r²SCAN+rVV10 gives initially bare Pd(111), after adsorbing 15.3 Cl per nm² (0.79 nm² cell) (remark: a rebuilt layer, which a real surface needn't reach; from a provisional projection; its electronic state is in doubt; r2SCAN+rVV10's magnetism here may be an artefact) a mean ICOHP per Cl–Pd bond for added Cl coordinated to 2 Pd and lying more than 0.6 Å below at least one of them of -2.15 eV and an average Cl-Pd bond order (ICOBI) for added Cl bonded to 2 Pd (at least one of them more than 0.6 Å above the Cl) of 0.33.